Relaxed structures from a DFT study of Rh on Hf's site in HfZrO4 (P21)

They can include metastable forms and reference structures, such as a clean host or a free molecule. Learned potentials proposed many of the starting structures, and made any amorphous part.

A periodic cell (Hf15O64RhZr16, charge -4, atomic moments summing to 1 μB), relaxed in r2SCAN with forces of up to 0.13 eV/Å left:
96
Lattice="-0.0046 0 10.5321 10.0993 0 5.2652 -0.0023 10.1551 5.266" pbc="T T T"
O 2.201 0.81 1.901
Zr 1.154 2.495 2.4
O 2.871 3.218 3.34
O 5.196 1.251 3.809
O 0.208 1.241 3.87
O 0.201 6.297 3.892
O 0.173 3.778 4.105
O 2.852 0.693 4.548
O 7.817 0.712 4.571
O 2.911 5.634 4.621
Hf 3.853 2.505 5.074
Hf 1.185 5.011 5.495
O 2.188 3.162 5.991
O 7.241 3.239 5.978
O 2.123 7.833 5.955
O 4.855 1.302 6.432
O 4.872 6.333 6.472
O 9.696 1.36 6.622
O 4.871 3.813 6.688
O 2.123 0.543 7.144
O 7.122 0.622 7.227
O 7.205 5.748 7.206
O 2.094 5.658 7.261
Zr 6.215 2.497 7.722
Zr 1.12 7.588 7.7
Zr 6.243 7.609 7.752
Zr 1.301 2.392 7.858
Zr 3.817 10.145 7.969
Zr 8.917 5.05 8.096
Zr 3.875 5.138 8.06
O 7.934 3.213 8.609
O 2.908 3.444 8.597
O 2.864 8.32 8.559
O 7.894 8.304 8.639
O 0.159 6.325 9.136
O 5.2 1.249 9.162
O 5.244 6.364 9.156
O 5.274 3.827 9.335
O 0.17 8.873 9.286
O 5.215 8.881 9.325
O 0.195 3.797 9.391
O 2.601 1.298 9.469
O 7.894 0.716 9.818
O 7.9 5.804 9.835
O 2.85 5.86 9.854
Hf 3.872 2.616 10.329
Hf 8.947 2.497 10.386
Hf 3.854 7.644 10.368
Hf 8.998 7.655 10.364
Hf 1.163 5.093 10.709
Hf 6.243 5.09 10.726
Hf 1.151 10.129 10.651
Hf 6.159 10.134 10.709
O 7.27 3.276 11.234
O 2.129 8.286 11.179
O 7.209 8.313 11.211
O 2.242 3.377 11.26
O 9.92 1.219 11.681
O 4.855 1.296 11.682
O 9.855 6.256 11.731
O 4.838 6.351 11.725
O 4.797 8.894 11.93
O 9.939 3.726 11.998
O 4.896 3.825 11.964
O 9.803 8.764 11.963
O 7.196 0.702 12.43
O 2.111 5.754 12.483
O 7.199 5.76 12.474
Zr 6.219 2.526 13.008
Zr 1.107 7.625 12.987
Zr 6.208 7.631 12.972
Zr 8.926 5.015 13.332
Zr 3.816 5.064 13.34
Zr 8.941 10.15 13.259
Zr 3.737 10.065 13.528
O 2.946 8.062 13.776
O 7.877 3.269 13.899
O 7.908 8.268 13.881
O 10.034 1.365 14.238
O 5.242 6.307 14.39
O 0.146 8.821 14.446
O 5.231 3.776 14.613
O 5.309 8.847 14.559
O 7.898 5.778 15.125
Hf 8.939 2.456 15.634
Hf 3.891 7.567 15.609
Hf 8.898 7.61 15.596
Rh 2.254 9.764 15.786
Hf 6.208 10.146 15.95
Hf 6.224 5.031 15.97
O 7.248 8.331 16.503
O 9.871 6.356 17.015
O 9.855 8.872 17.114
O 9.932 3.845 17.208
O 4.925 8.855 17.212
Zr 8.921 10.123 18.586

A periodic cell (Hf15O64RhZr16, charge -5), relaxed in r2SCAN with forces of up to 0.18 eV/Å left:
96
Lattice="-0.0046 0 10.5321 10.0993 0 5.2652 -0.0023 10.1551 5.266" pbc="T T T"
Rh 1.359 0.033 1.362
Zr 1.177 2.519 2.393
O 2.853 3.313 3.395
O 5.201 1.262 3.836
O 0.212 6.381 3.904
O 0.234 1.373 3.966
O 0.191 3.905 4.107
O 2.837 0.708 4.52
O 7.846 0.791 4.557
O 2.994 5.622 4.589
Hf 3.854 2.536 5.056
Hf 6.208 0.007 5.44
Hf 1.147 0.064 5.437
Hf 1.241 5.187 5.503
O 2.05 7.51 5.851
O 2.183 3.228 5.957
O 7.239 3.288 5.967
O 4.822 1.266 6.443
O 4.84 6.3 6.497
O 9.571 1.519 6.648
O 4.871 3.781 6.709
O 7.142 0.645 7.2
O 2.125 0.701 7.19
O 7.198 5.777 7.218
O 2.071 5.494 7.376
Zr 6.249 2.508 7.748
Zr 6.201 7.62 7.744
Zr 1.191 7.683 7.672
Zr 1.182 2.602 7.758
Zr 9.035 0.059 8.036
Zr 3.761 10.057 8.005
Zr 3.833 0.021 8.123
Zr 8.94 5.119 8.107
Zr 3.869 5.008 8.15
O 7.941 3.282 8.618
O 2.95 8.173 8.618
O 7.882 8.317 8.622
O 2.928 3.151 8.653
O 0.048 1.456 9.04
O 5.295 1.249 9.092
O 5.255 6.329 9.157
O 0.175 6.441 9.178
O 0.206 3.922 9.343
O 5.235 8.879 9.315
O 5.233 3.781 9.397
O 0.159 8.949 9.362
O 2.961 0.665 9.792
O 7.949 0.78 9.815
O 2.881 5.82 9.894
O 7.903 5.813 9.86
Hf 8.981 7.68 10.338
Hf 8.984 2.609 10.378
Hf 3.881 7.612 10.39
Hf 3.747 2.355 10.476
Hf 6.231 5.037 10.725
Hf 1.156 5.19 10.741
O 7.288 3.292 11.249
O 2.199 3.49 11.207
O 7.237 8.345 11.214
O 2.181 8.378 11.224
O 5.104 1.258 11.634
O 9.905 1.325 11.738
O 4.862 6.322 11.733
O 9.831 6.357 11.788
O 9.915 3.849 11.948
O 4.852 8.866 11.912
O 9.838 8.866 11.88
O 4.911 3.764 12.021
O 2.787 1.389 12.258
O 7.279 0.657 12.448
O 7.192 5.791 12.487
O 2.146 5.874 12.504
Zr 6.262 2.479 13.016
Zr 6.239 7.644 12.987
Zr 1.146 7.731 13.04
Zr 3.84 5.041 13.314
Zr 8.93 5.141 13.346
Zr 8.988 0.049 13.386
O 7.915 3.326 13.873
O 2.933 8.259 13.871
O 7.933 8.321 13.886
O 5.245 6.343 14.399
O 0.131 8.881 14.474
O 5.251 3.792 14.634
O 5.278 8.876 14.562
O 7.904 5.826 15.139
Hf 8.95 2.586 15.606
Hf 3.866 7.531 15.602
Hf 8.925 7.67 15.628
Hf 6.3 10.143 15.903
Hf 6.22 5.053 15.989
O 7.216 8.318 16.504
O 9.871 6.453 17.064
O 4.795 8.835 17.142
O 9.93 3.94 17.189
O 9.878 8.961 17.15

A periodic cell (Hf31O128RhZr32, charge -1), relaxed in r2SCAN:
192
Lattice="10.1016 -10.1551 -0.0009 -10.1016 -10.1551 0.0009 -10.097 0 -10.5312" pbc="T T T"
Hf -13.957 -15.251 -10.368
Hf -8.935 -15.208 -10.359
Hf -13.983 -10.143 -10.364
Hf -8.926 -10.141 -10.366
Hf -3.877 -10.149 -10.363
Hf -13.984 -5.08 -10.37
Hf -8.924 -5.061 -10.359
Rh -18.949 -10.391 -10.115
O -7.896 -1.993 -9.859
O -7.897 -16.993 -9.824
O -12.946 -11.938 -9.827
O -7.898 -11.943 -9.834
O -2.84 -11.944 -9.832
O -12.951 -6.871 -9.835
O -7.906 -6.878 -9.845
O -2.843 -6.881 -9.836
O -5.246 -13.956 -9.34
O -10.3 -13.938 -9.329
O -15.341 -8.877 -9.319
O -10.298 -8.871 -9.348
O -5.248 -8.88 -9.336
O -0.196 -8.858 -9.346
O -10.306 -3.8 -9.324
O -5.227 -3.817 -9.338
O -10.284 -16.478 -9.131
O -5.232 -16.497 -9.123
O -15.338 -11.426 -9.136
O -10.279 -11.408 -9.132
O -5.234 -11.423 -9.125
O -0.177 -11.439 -9.11
O -10.285 -6.337 -9.135
O -5.23 -6.346 -9.127
O -7.94 -19.631 -8.551
O -12.989 -14.526 -8.607
O -7.944 -14.502 -8.604
O -2.902 -14.526 -8.611
O -12.995 -9.439 -8.616
O -7.941 -9.442 -8.615
O -2.897 -9.446 -8.605
O -7.953 -4.405 -8.591
Zr -8.933 -17.774 -8.103
Zr -13.963 -12.687 -8.066
Zr -8.917 -12.671 -8.063
Zr -3.86 -12.681 -8.068
Zr -13.974 -7.596 -8.068
Zr -8.915 -7.596 -8.072
Zr -3.858 -7.604 -8.074
Zr -8.902 -2.546 -8.041
Zr -11.277 -15.217 -7.731
Zr -6.24 -15.226 -7.739
Zr -16.311 -10.144 -7.728
Zr -11.29 -10.139 -7.743
Zr -6.23 -10.136 -7.736
Zr -1.17 -10.117 -7.746
Zr -11.287 -5.058 -7.743
Zr -6.225 -5.072 -7.732
O -7.213 -17.073 -7.197
O -12.257 -11.987 -7.19
O -7.212 -11.972 -7.185
O -2.143 -11.977 -7.203
O -12.26 -6.897 -7.202
O -7.199 -6.91 -7.199
O -2.158 -6.899 -7.187
O -7.193 -1.833 -7.192
O -4.875 -13.954 -6.677
O -9.919 -13.948 -6.665
O -14.963 -8.873 -6.662
O -9.925 -8.876 -6.709
O -4.869 -8.874 -6.671
O 0.178 -8.868 -6.67
O -9.921 -3.801 -6.665
O -4.866 -3.8 -6.669
O -9.906 -16.487 -6.466
O -4.858 -16.488 -6.465
O -14.946 -11.415 -6.463
O -9.911 -11.412 -6.467
O -4.852 -11.412 -6.466
O 0.202 -11.408 -6.463
O -9.905 -6.333 -6.474
O -4.855 -6.337 -6.463
O -7.253 -14.487 -5.964
O -2.205 -14.475 -5.976
O -12.31 -9.406 -5.982
O -7.251 -9.402 -5.973
O -2.207 -9.403 -5.97
O 2.859 -9.41 -5.959
O -7.253 -4.326 -5.966
O -2.2 -4.328 -5.961
Hf -6.229 -17.759 -5.442
Hf -11.272 -12.682 -5.429
Hf -6.224 -12.681 -5.432
Hf -1.174 -12.677 -5.441
Hf -11.277 -7.604 -5.45
Hf -6.225 -7.608 -5.432
Hf -1.177 -7.604 -5.437
Hf -6.218 -2.532 -5.435
Hf -8.932 -15.217 -5.092
Hf -3.877 -15.22 -5.1
Hf -13.976 -10.138 -5.09
Hf -8.924 -10.148 -5.113
Hf -3.892 -10.137 -5.092
Hf 1.175 -10.138 -5.101
Hf -8.929 -5.07 -5.094
Hf -3.875 -5.072 -5.093
O -2.852 -17.019 -4.578
O -7.902 -11.951 -4.563
O -2.848 -11.934 -4.573
O 2.206 -11.941 -4.571
O -7.899 -6.858 -4.585
O -2.856 -6.871 -4.562
O 2.199 -6.863 -4.568
O -2.844 -1.784 -4.56
O -10.285 -8.881 -4.153
O -5.248 -13.95 -4.073
O -0.193 -13.943 -4.072
O -5.257 -8.869 -4.06
O -0.198 -8.869 -4.07
O 4.846 -8.873 -4.071
O -5.245 -3.797 -4.066
O -0.199 -3.789 -4.057
O -5.229 -16.492 -3.865
O -0.197 -16.486 -3.87
O -10.277 -11.411 -3.858
O -5.24 -11.405 -3.86
O -0.18 -11.407 -3.865
O 4.874 -11.415 -3.862
O -5.234 -6.333 -3.859
O -0.188 -6.33 -3.863
O -2.893 -19.576 -3.356
O -2.888 -14.502 -3.358
O -7.955 -14.518 -3.335
O 2.155 -14.519 -3.342
O -7.964 -9.45 -3.347
O -2.9 -9.436 -3.343
O 2.15 -9.442 -3.342
O -2.896 -4.364 -3.343
Zr -3.864 -17.751 -2.796
Zr -8.919 -12.651 -2.774
Zr -3.872 -12.667 -2.811
Zr 1.183 -12.673 -2.803
Zr -8.941 -7.604 -2.807
Zr -3.887 -7.606 -2.788
Zr 1.177 -7.595 -2.804
Zr -3.861 -2.524 -2.794
Zr -6.242 -15.223 -2.476
Zr -1.188 -15.207 -2.462
Zr -11.277 -10.129 -2.475
Zr -1.189 -10.133 -2.473
Zr 3.865 -10.137 -2.476
Zr -6.242 -5.075 -2.458
Zr -1.186 -5.049 -2.459
Zr -6.295 -10.148 -2.418
O -2.203 -16.988 -1.913
O -7.176 -12.024 -1.934
O -2.156 -11.972 -1.929
O 2.893 -11.979 -1.926
O -7.219 -6.913 -1.925
O -2.165 -6.898 -1.927
O 2.892 -6.918 -1.935
O -2.141 -1.845 -1.92
O -10.111 -8.735 -1.589
O -4.857 -13.968 -1.419
O 0.177 -13.929 -1.404
O -4.898 -8.891 -1.397
O 0.173 -8.866 -1.411
O 5.219 -8.877 -1.413
O -4.873 -3.805 -1.408
O 0.186 -3.779 -1.395
O -4.871 -16.497 -1.198
O 0.197 -16.45 -1.195
O -9.889 -11.354 -1.159
O -4.836 -11.423 -1.203
O 0.194 -11.399 -1.205
O 5.247 -11.419 -1.201
O -4.874 -6.354 -1.192
O 0.194 -6.324 -1.203
O -2.205 -14.459 -0.698
O 2.84 -14.476 -0.703
O -7.286 -9.448 -0.655
O -2.213 -9.4 -0.706
O 2.845 -9.411 -0.706
O 7.858 -9.404 -0.708
O 2.871 -4.378 -0.699
O -2.203 -4.333 -0.698
Hf -1.146 -17.793 -0.194
Hf -6.178 -12.721 -0.193
Hf -1.175 -12.672 -0.175
Hf 3.875 -12.688 -0.172
Hf -6.285 -7.659 -0.166
Hf -1.178 -7.599 -0.178
Hf 3.873 -7.61 -0.175
Hf -1.152 -2.501 -0.175

A periodic cell (Hf31O128RhZr32, charge +1, atomic moments summing to 1.9 μB), relaxed in r2SCAN with forces of up to 0.10 eV/Å left:
192
Lattice="10.1016 -10.1551 -0.0009 -10.1016 -10.1551 0.0009 -10.097 0 -10.5312" pbc="T T T"
Hf -13.963 -15.255 -10.366
Hf -8.938 -15.221 -10.357
Hf -14.004 -10.155 -10.359
Hf -8.935 -10.145 -10.36
Hf -3.884 -10.142 -10.367
Hf -13.965 -5.053 -10.364
Hf -8.934 -5.061 -10.356
Rh -18.952 -10.334 -10.114
O -7.901 -17.029 -9.811
O -7.905 -11.951 -9.83
O -12.956 -11.931 -9.829
O -2.82 -11.927 -9.811
O -12.967 -6.87 -9.831
O -7.913 -6.867 -9.841
O -2.852 -6.88 -9.835
O -7.91 -1.904 -9.843
O -10.209 -19.063 -9.43
O -10.306 -13.961 -9.325
O -5.245 -13.954 -9.332
O -15.43 -8.896 -9.333
O -10.32 -8.877 -9.349
O -5.248 -8.881 -9.335
O -10.302 -3.78 -9.308
O -5.233 -3.82 -9.334
O -10.3 -16.522 -9.124
O -5.242 -16.494 -9.141
O -15.345 -11.437 -9.132
O -10.288 -11.418 -9.124
O -5.23 -11.423 -9.124
O -0.113 -11.408 -9.089
O -10.296 -6.33 -9.135
O -5.238 -6.346 -9.125
O -12.995 -14.528 -8.605
O -7.953 -14.522 -8.601
O -2.9 -14.521 -8.61
O -13.036 -9.442 -8.614
O -7.95 -9.44 -8.614
O -2.874 -9.425 -8.616
O -7.943 -4.377 -8.6
O -8 -19.715 -8.532
Zr -8.937 -17.757 -8.071
Zr -13.962 -12.699 -8.063
Zr -8.925 -12.68 -8.063
Zr -3.87 -12.682 -8.063
Zr -13.972 -7.598 -8.059
Zr -8.928 -7.6 -8.074
Zr -3.87 -7.598 -8.072
Zr -8.899 -2.576 -7.987
Zr -11.289 -15.223 -7.728
Zr -6.245 -15.217 -7.732
Zr -16.286 -10.173 -7.693
Zr -11.304 -10.141 -7.742
Zr -6.241 -10.14 -7.74
Zr -1.207 -10.142 -7.715
Zr -11.295 -5.064 -7.735
Zr -6.225 -5.077 -7.725
O -7.215 -17.079 -7.203
O -12.263 -11.991 -7.186
O -7.217 -11.981 -7.187
O -2.143 -11.977 -7.192
O -12.275 -6.9 -7.201
O -7.213 -6.909 -7.195
O -2.166 -6.901 -7.178
O -7.188 -1.849 -7.179
O -9.924 -13.955 -6.663
O -4.876 -13.959 -6.676
O -14.967 -8.877 -6.659
O -9.934 -8.883 -6.71
O -4.872 -8.883 -6.679
O 0.152 -8.876 -6.693
O -4.868 -3.805 -6.66
O -9.928 -3.814 -6.648
O -9.904 -16.496 -6.469
O -4.87 -16.494 -6.473
O -14.953 -11.418 -6.458
O -9.918 -11.415 -6.457
O -4.856 -11.42 -6.467
O -9.914 -6.34 -6.471
O -4.86 -6.339 -6.459
O 0.196 -11.424 -6.443
O -7.259 -14.494 -5.968
O -2.21 -14.48 -5.971
O -12.317 -9.408 -5.985
O -7.257 -9.406 -5.963
O -2.207 -9.41 -5.961
O 2.838 -9.409 -5.983
O -7.263 -4.327 -5.964
O -2.204 -4.335 -5.958
Hf -6.233 -17.764 -5.435
Hf -11.278 -12.69 -5.425
Hf -6.229 -12.699 -5.447
Hf -1.18 -12.689 -5.419
Hf -11.285 -7.61 -5.447
Hf -6.231 -7.609 -5.44
Hf -1.184 -7.6 -5.433
Hf -6.219 -2.545 -5.415
Hf -8.941 -15.221 -5.092
Hf -3.882 -15.229 -5.101
Hf -8.932 -10.153 -5.114
Hf -13.977 -10.142 -5.083
Hf -3.888 -10.141 -5.107
Hf 1.168 -10.148 -5.089
Hf -8.933 -5.079 -5.087
Hf -3.876 -5.082 -5.085
O -2.863 -17.025 -4.576
O -7.881 -11.938 -4.551
O -2.855 -11.939 -4.568
O 2.204 -11.942 -4.562
O -7.9 -6.862 -4.575
O -2.868 -6.888 -4.55
O 2.192 -6.867 -4.57
O -2.838 -1.778 -4.55
O -10.279 -8.883 -4.156
O -5.251 -13.954 -4.071
O -0.194 -13.947 -4.058
O -5.259 -8.887 -4.079
O -0.209 -8.874 -4.076
O 4.837 -8.88 -4.071
O -5.245 -3.809 -4.055
O -0.197 -3.791 -4.056
O -5.241 -16.494 -3.868
O -0.207 -16.485 -3.87
O -5.232 -11.422 -3.872
O -0.187 -11.411 -3.854
O 4.876 -11.422 -3.855
O -0.195 -6.334 -3.865
O -10.261 -11.415 -3.837
O -5.239 -6.351 -3.846
O -2.902 -19.568 -3.358
O -2.893 -14.508 -3.356
O -7.953 -14.513 -3.342
O 2.15 -14.526 -3.333
O -2.926 -9.451 -3.331
O -7.954 -9.445 -3.308
O 2.146 -9.443 -3.345
O -2.894 -4.363 -3.339
Zr -3.88 -17.748 -2.796
Zr -8.908 -12.668 -2.784
Zr -3.853 -12.691 -2.804
Zr 1.179 -12.672 -2.792
Zr -8.947 -7.586 -2.809
Zr -3.889 -7.623 -2.786
Zr 1.172 -7.601 -2.8
Zr -3.855 -2.524 -2.787
Zr -6.246 -15.228 -2.475
Zr -1.187 -15.203 -2.458
Zr -6.253 -10.201 -2.532
Zr -11.293 -10.119 -2.49
Zr -1.196 -10.138 -2.47
Zr 3.859 -10.144 -2.469
Zr -6.246 -5.071 -2.463
Zr -1.183 -5.046 -2.464
O -2.21 -16.988 -1.909
O -7.184 -12.006 -1.921
O -2.159 -11.977 -1.921
O 2.892 -11.988 -1.919
O -7.222 -6.936 -1.89
O -2.179 -6.888 -1.925
O 2.878 -6.908 -1.931
O -2.12 -1.842 -1.913
O -10.123 -8.727 -1.605
O -4.87 -13.964 -1.412
O 0.18 -13.932 -1.392
O -5.043 -8.894 -1.391
O 0.149 -8.865 -1.41
O 5.21 -8.877 -1.413
O -4.874 -3.806 -1.403
O 0.183 -3.756 -1.391
O -4.882 -16.494 -1.197
O 0.189 -16.451 -1.197
O -4.85 -11.423 -1.21
O 0.183 -11.399 -1.196
O 5.254 -11.422 -1.196
O -4.853 -6.338 -1.19
O 0.183 -6.314 -1.204
O -9.876 -11.3 -1.111
O -2.213 -14.46 -0.699
O 2.847 -14.502 -0.69
O -2.266 -9.378 -0.721
O 2.831 -9.41 -0.706
O 7.853 -9.397 -0.715
O -2.194 -4.314 -0.693
O 2.849 -4.347 -0.701
O -7.545 -9.519 -0.602
Hf -1.173 -17.787 -0.223
Hf -6.175 -12.73 -0.19
Hf -1.177 -12.68 -0.164
Hf 3.871 -12.688 -0.168
Hf -1.188 -7.595 -0.178
Hf 3.861 -7.614 -0.172
Hf -1.159 -2.501 -0.166
Hf -6.214 -7.539 -0.137

A periodic cell (Hf31O128RhZr32, charge +3, atomic moments summing to 1.8 μB), relaxed in r2SCAN:
192
Lattice="10.1016 -10.1551 -0.0009 -10.1016 -10.1551 0.0009 -10.097 0 -10.5312" pbc="T T T"
Hf -13.978 -15.235 -10.352
Hf -8.928 -15.235 -10.359
Hf -13.985 -10.159 -10.352
Hf -8.94 -10.146 -10.353
Hf -3.885 -10.141 -10.36
Hf -13.966 -5.059 -10.354
Hf -8.934 -5.058 -10.356
Rh -19.073 -10.225 -10.292
O -7.937 -1.673 -9.861
O -7.891 -17.02 -9.812
O -12.955 -11.945 -9.829
O -7.897 -11.947 -9.825
O -2.84 -11.936 -9.821
O -12.956 -6.87 -9.819
O -2.856 -6.871 -9.825
O -7.899 -6.848 -9.813
O -0.141 -8.932 -9.363
O -10.302 -13.98 -9.328
O -5.245 -13.953 -9.327
O -15.405 -8.894 -9.339
O -10.316 -8.876 -9.323
O -5.247 -8.878 -9.327
O -10.301 -3.768 -9.312
O -5.243 -3.806 -9.332
O -0.161 -11.372 -9.16
O -10.303 -16.556 -9.119
O -5.234 -16.495 -9.13
O -15.351 -11.435 -9.139
O -10.288 -11.426 -9.116
O -5.231 -11.414 -9.126
O -10.285 -6.323 -9.125
O -5.241 -6.34 -9.12
O -7.992 -19.628 -8.65
O -12.997 -14.524 -8.604
O -7.95 -14.528 -8.608
O -2.892 -14.517 -8.607
O -13.024 -9.453 -8.601
O -7.95 -9.437 -8.601
O -2.87 -9.416 -8.619
O -7.926 -4.301 -8.627
Zr -13.967 -12.691 -8.06
Zr -8.93 -12.691 -8.056
Zr -3.877 -12.684 -8.06
Zr -8.937 -7.604 -8.054
Zr -3.881 -7.596 -8.056
Zr -8.907 -17.757 -8.047
Zr -13.962 -7.606 -8.047
Zr -8.938 -2.535 -8.014
Zr -11.292 -15.229 -7.726
Zr -6.237 -15.213 -7.727
Zr -16.324 -10.162 -7.726
Zr -11.294 -10.144 -7.722
Zr -6.242 -10.144 -7.73
Zr -1.219 -10.148 -7.69
Zr -11.296 -5.07 -7.723
Zr -6.235 -5.062 -7.729
O -7.205 -17.065 -7.195
O -12.265 -11.984 -7.179
O -7.215 -11.986 -7.188
O -2.141 -11.986 -7.197
O -12.266 -6.908 -7.177
O -7.229 -6.896 -7.171
O -2.17 -6.905 -7.171
O -7.215 -1.836 -7.207
O -9.929 -13.961 -6.666
O -4.869 -13.96 -6.669
O -14.978 -8.886 -6.668
O -4.878 -8.882 -6.669
O 0.153 -8.877 -6.679
O -9.923 -3.805 -6.659
O -4.875 -3.803 -6.665
O -9.925 -8.884 -6.648
O -9.906 -16.498 -6.465
O -4.861 -16.5 -6.465
O -14.972 -11.416 -6.469
O -4.854 -11.423 -6.466
O 0.192 -11.42 -6.459
O -9.911 -6.34 -6.454
O -4.863 -6.338 -6.458
O -9.91 -11.415 -6.444
O -7.258 -14.491 -5.97
O -2.205 -14.486 -5.96
O -12.308 -9.409 -5.957
O -2.211 -9.409 -5.952
O 2.819 -9.402 -6.014
O -7.266 -4.328 -5.968
O -2.208 -4.339 -5.963
O -7.264 -9.412 -5.939
Hf -6.226 -17.77 -5.433
Hf -11.278 -12.698 -5.427
Hf -6.221 -12.706 -5.445
Hf -1.175 -12.696 -5.417
Hf -11.278 -7.614 -5.423
Hf -6.219 -7.612 -5.431
Hf -1.178 -7.603 -5.424
Hf -6.224 -2.543 -5.427
Hf -8.935 -15.234 -5.098
Hf -3.883 -15.237 -5.095
Hf -13.982 -10.155 -5.091
Hf -8.943 -10.157 -5.081
Hf -3.883 -10.152 -5.099
Hf 1.165 -10.147 -5.089
Hf -8.932 -5.076 -5.084
Hf -3.88 -5.081 -5.086
O -2.853 -17.031 -4.555
O -2.85 -11.952 -4.567
O -7.878 -11.933 -4.558
O 2.201 -11.946 -4.565
O 2.196 -6.878 -4.568
O -2.849 -1.793 -4.558
O -7.896 -6.877 -4.539
O -2.863 -6.883 -4.545
O -5.245 -13.964 -4.064
O -0.195 -13.958 -4.059
O -5.252 -8.894 -4.074
O -0.207 -8.881 -4.064
O 4.847 -8.885 -4.07
O -5.25 -3.805 -4.059
O -0.191 -3.803 -4.066
O -10.293 -8.873 -4.025
O -5.241 -16.501 -3.861
O -0.185 -16.494 -3.858
O -5.219 -11.439 -3.873
O -0.185 -11.418 -3.857
O 4.865 -11.424 -3.861
O -0.189 -6.342 -3.862
O -10.27 -11.423 -3.833
O -5.24 -6.355 -3.844
O 2.159 -9.442 -3.353
O -2.901 -19.603 -3.338
O -7.943 -14.528 -3.349
O -2.895 -14.531 -3.34
O 2.157 -14.528 -3.335
O -2.921 -9.46 -3.325
O -7.935 -9.439 -3.278
O -2.892 -4.361 -3.341
Zr -3.883 -17.764 -2.797
Zr -8.894 -12.704 -2.807
Zr -3.842 -12.703 -2.799
Zr 1.175 -12.681 -2.79
Zr -8.914 -7.582 -2.788
Zr -3.879 -7.625 -2.783
Zr 1.175 -7.605 -2.795
Zr -3.868 -2.527 -2.797
Zr -6.236 -15.227 -2.467
Zr -1.181 -15.218 -2.463
Zr -6.21 -10.212 -2.531
Zr -11.298 -10.139 -2.46
Zr -1.191 -10.145 -2.462
Zr 3.864 -10.145 -2.464
Zr -6.234 -5.063 -2.466
Zr -1.183 -5.061 -2.471
O -2.151 -17.079 -1.92
O -7.184 -12.017 -1.926
O -2.152 -11.991 -1.917
O 2.889 -11.985 -1.915
O -7.215 -6.931 -1.876
O -2.173 -6.896 -1.918
O 2.881 -6.899 -1.913
O -2.124 -1.83 -1.925
O -4.877 -13.954 -1.392
O 0.182 -13.96 -1.395
O -5.013 -8.892 -1.389
O 0.163 -8.875 -1.397
O 5.221 -8.88 -1.399
O -4.873 -3.804 -1.401
O 0.172 -3.769 -1.401
O -9.9 -8.894 -1.337
O -4.858 -16.494 -1.197
O 0.186 -16.503 -1.199
O -9.877 -11.359 -1.154
O -4.848 -11.424 -1.209
O 0.189 -11.415 -1.19
O 5.256 -11.419 -1.198
O -4.848 -6.335 -1.187
O 0.189 -6.324 -1.196
O -2.209 -14.494 -0.701
O 2.847 -14.497 -0.693
O -7.459 -9.539 -0.664
O -2.249 -9.385 -0.712
O 2.832 -9.404 -0.699
O 7.893 -9.404 -0.705
O -2.202 -4.322 -0.697
O 2.832 -4.309 -0.701
Hf -1.199 -17.765 -0.182
Hf -6.187 -12.706 -0.187
Hf -1.176 -12.696 -0.161
Hf 3.881 -12.688 -0.167
Hf -1.182 -7.602 -0.169
Hf 3.869 -7.608 -0.164
Hf -1.191 -2.537 -0.167
Hf -6.191 -7.537 -0.127
